Simulation summary

## Fe1 Mn2 Ti3 (P4/mmm, no. 123)
r²SCAN results
Ti 3d partial density of states at the Fermi level per eV per Ti atom: 0.47
Mn 3d partial density of states at the Fermi level per eV per Mn atom: 0.84
Fe 3d partial density of states at the Fermi level per eV per Fe atom: 0.46

## CrBr2·2H2O (C2/m)
r2SCAN+U+rVV10 shifted to the HSE06 gap results
zero-frequency electronic refractive index: 1.76
electronic part of the relative permittivity (ε_el): 3.11
index of refraction n for 589 nm light: 1.80
zero-frequency electronic birefringence Δn(0): 0.127
birefringence at 589 nm: 0.148
Abbe coefficient: 23

## Au1 Ba2 In3 Pd4 (P-4m2, no. 115)
r²SCAN results
optical dielectric constant (real part, 633 nm): -8.4
imaginary relative permittivity (2nk) at 633 nm: 12

## Ag1 Cl6 Mg1 Pu1 (P-31c, no. 163)
r2SCAN+U results
occupation n_4d per Ag atom: 9.9
mean energy of the filled silver 4d states measured from the valence band edge: -1.94 eV
occupation n_6d per Pu atom: 1.8
occupation n_5f per Pu atom: 5.2
mean energy of the filled plutonium 5f states measured from the valence band edge: -0.59 eV
occupation n_3p per Cl atom: 5.5

## C2 Ga1 V4 Zn1 (P-6m2, no. 187)
r²SCAN results
d_NN(V–C): 1.99 Å
d_NN(V–Ga): 2.69 Å
d_NN(V–Zn): 2.73 Å

## La1 Rh2 Zr2 (I4/mmm, no. 139)
r²SCAN results
optical dielectric constant (real part, 633 nm): 0.43
imaginary relative permittivity (2nk) at 633 nm: 22

## CmO2 (Fm-3m, no. 225)
r²SCAN results
Cm 6d partial density of states at the Fermi level per eV per Cm atom: 0.036
Cm 5f partial density of states at the Fermi level per eV per Cm atom: 0.80
O 2p partial density of states at the Fermi level per eV per O atom: 0.51

## Cu3 Ge1 Mg2 (P63/mmc, no. 194)
r²SCAN results
formation energy: -0.21 eV per atom